{"compound": "TiNb2RuN4", "space_group": "P-3m1", "method": "DFT-r2SCAN", "electronic density of states near the Fermi level (within about 0.2 eV) [states/eV per atom]": 0.640}
{"compound": "magnesium zirconium carbide (MgZr2C)", "space_group": "R-3m", "system": "cell parameters taken from MgTi2C", "method": "LDA (VWN)", "electronic density of states near the Fermi level (within about 0.2 eV) [states/eV per atom]": 0.372, "Fermi velocity averaged over the Fermi surface [10⁵ m/s]": 3.384}
{"compound": "intermetallic Ba2AuCu", "space_group": "Fm-3m", "system": "cell parameters taken from Ca2AuCu", "method": "SCAN", "electronic density of states near the Fermi level (within about 0.2 eV) [states/eV per atom]": 0.679, "Fermi velocity averaged over the Fermi surface [10⁵ m/s]": 5.703}
{"compound": "intermetallic Sr2CaAu", "space_group": "Amm2", "method": "LDA+SOC", "electronic density of states near the Fermi level (within about 0.2 eV) [states/eV per atom]": 0.704, "Fermi velocity averaged over the Fermi surface [10⁵ m/s]": 3.263}
{"compound": "Hf2RhAu3", "space_group": "P4mm", "method": "DFT (LDA)", "electronic density of states near the Fermi level (within about 0.2 eV) [states/eV per atom]": 0.461}
{"compound": "A15 Mo3Sn", "system": "-1% (001) biaxial strain", "method": "DFT-r2SCAN", "electronic density of states near the Fermi level (within about 0.2 eV) [states/eV per atom]": 0.559, "energy relative to the unstrained structure [meV atom⁻¹]": 4.967, "⟨σ∥⟩ (tension positive) [GPa]": -4.926}
{"compound": "tin selenide (SnSe)", "space_group": "Fmm2", "system": "pressure: 4 GPa", "method": "r2SCAN+rVV10", "electronic density of states near the Fermi level (within about 0.2 eV) [states/eV per atom]": 0.187, "Fermi velocity averaged over the Fermi surface [10⁵ m/s]": 5.928}
{"compound": "ScZr4Sn", "space_group": "Cmmm", "method": "DFT-r2SCAN", "electronic density of states near the Fermi level (within about 0.2 eV) [states/eV per atom]": 1.057}
{"compound": "intermetallic Mo3Ir", "space_group": "Pm-3n", "method": "DFT-HSE06", "electronic density of states near the Fermi level (within about 0.2 eV) [states/eV per atom]": 0.811}
{"compound": "NbRuCo2", "space_group": "P4/mmm", "system": "on the lattice of VRuCo2", "method": "HSE12s", "electronic density of states near the Fermi level (within about 0.2 eV) [states/eV per atom]": 0.291, "spin polarisation in the vicinity of the Fermi level [%]": -47.99, "highest spin magnetic moment among all atomic sites [μ_B]": 1.818}
{"compound": "1T-CrTe2", "space_group": "P-3m1", "method": "DFT-HSE06", "electronic density of states near the Fermi level (within about 0.2 eV) [states/eV per atom]": 0.367, "spin polarisation in the vicinity of the Fermi level [%]": 14.35, "highest spin magnetic moment among all atomic sites [μ_B]": 3.329}
{"compound": "zirconium silicide (ZrSi)", "space_group": "Fm-3m", "method": "LAK", "electronic density of states near the Fermi level (within about 0.2 eV) [states/eV per atom]": 0.213, "Fermi velocity averaged over the Fermi surface [10⁵ m/s]": 4.776}
{"compound": "AuNi2Zn", "space_group": "I-4m2", "method": "LAK", "electronic density of states near the Fermi level (within about 0.2 eV) [states/eV per atom]": 1.117, "Fermi velocity averaged over the Fermi surface [10⁵ m/s]": 2.299}
{"compound": "TaNbCN", "space_group": "R3m", "method": "DFT-r2SCAN", "electronic density of states near the Fermi level (within about 0.2 eV) [states/eV per atom]": 0.266, "Fermi velocity averaged over the Fermi surface [10⁵ m/s]": 8.171, "Drude plasma energy ħω_p averaged over directions [eV]": 6.972, "ab-plane unscreened plasma frequency [eV]": 7.983, "c-axis unscreened plasma energy [eV]": 4.288, "⟨ρλ⟩ (orientational average) [10⁻¹⁶ Ω m²]": 8.871}
{"compound": "intermetallic Y4ZrAl5", "space_group": "P4/mmm", "method": "DFT (LDA)", "electronic density of states near the Fermi level (within about 0.2 eV) [states/eV per atom]": 0.581}
{"compound": "PdAuNiIn", "space_group": "Pmmm", "method": "TPSS", "electronic density of states near the Fermi level (within about 0.2 eV) [states/eV per atom]": 0.269, "Fermi velocity averaged over the Fermi surface [10⁵ m/s]": 4.290}